r2SCAN run on Ru interface diffusion at the Cu(111) ∥ Ti(0001) CSL interface, near-coincidence match 4:3, rotated through 30°, Ti layer strained in plane by -0.6% and -0.6% (remark: this method missed its lab check; an idealized interface) finished: excess energy of Ru on a substitutional site over the most favorable Ru configuration there = 0.00 eV
RPBE run on Ru diffusion along the coincidence interface of Rh(111) with Al-terminated α-Al2O3(0001), matched at 3:1 surface cells, rotated by 30°, Al2O3 strained by -2.2% and -2.2% (remark: the same calculation in r2SCAN missed its lab check; an idealized interface; the cell's two interfaces act on each other across the thin layer) finished: excess energy of Ru on a substitutional site over the most favorable Ru configuration there = 0.00 eV